r²SCAN+U+rVV10 run on FeSi2O6 in C2/c finished: Fe-site Vzz = -2.39 ×10²¹ V/m², asymmetry parameter of the electric field gradient at Fe = 0.37
r2SCAN run on ordered Ga0.25Al0.75P in P-43m finished: Ga 4s PDOS per atom integrated over occupied states = 1.0, DOS-weighted average of E − E_VBM over occupied Ga 4s states = -6.84 eV, Ga 4p PDOS per atom integrated over occupied states = 1.8, Al 3p PDOS per atom integrated over occupied states = 1.7, P 3p PDOS per atom integrated over occupied states = 3.9, DOS-weighted average of E − E_VBM over occupied P 3p states = -2.55 eV
r²SCAN+rVV10 run on cesium bromodiiodide in Pnma finished: dNN(I–I) = 2.83 Å, shortest I–Br distance = 2.87 Å, shortest Cs–Br distance = 3.58 Å
r2SCAN run on Sc3MgRu2 in P4/mmm finished: average Bader charge of Sc = 1.40 e, average Bader charge of Mg = -0.02 e, average Bader charge of Ru = -2.09 e
r²SCAN+rVV10 run on ordered AgTe1.5S0.5 in Cc finished: heat of formation = -0.01 eV per atom
HSE06 run on KGa2PaBr8 in P2/m finished: theoretical minimum vertical gap between the valence and conduction bands = 1.65 eV, bandgap calculated with spin–orbit coupling (SOC) = 1.45 eV, theoretical smallest direct gap including spin–orbit coupling (SOC) = 1.47 eV
r²SCAN+U+rVV10 run on HgNpVI6 in P312 finished: modulus of the iodine nuclear quadrupole coupling e²Qq/h = 353 MHz, highest-frequency I NQR line = 104 MHz
r2SCAN run on Sc2Rh4GaSn in R-3m finished: real dielectric function ε1(633 nm) = 0.30, ε2 at 633 nm = 17